First-principles data

Crystal & Symmetry & Method & Volume [Å³ per atom] \\
\hline
SnGe$_{2}$S$_{4}$O$_{2}$ & P1 & GGA-PBE & 22.8 \\
Ni2AsBi & P-6m2 & GGA-PBE & 17.5 \\
Sb$_{2}$O$_{2}$BrI & P4mm & DFT-LDA & 20.4 \\
LiSr$_{4}$GaAs$_{4}$ & Cm & PET-OMat-S (machine-learned potential) & 28.4 \\
zincblende AlP & - & WC & 20.7 \\
InGa3Sb2As2 & Amm2 & PBE+D3(BJ) & 27.6 \\
Pb$_{5}$SSe$_{2}$Te$_{2}$ & R3m & GGA-PBEsol & 29.7 \\
SnGeSb$_{4}$Te$_{8}$ & Cm & rev-vdW-DF2 & 32.0 \\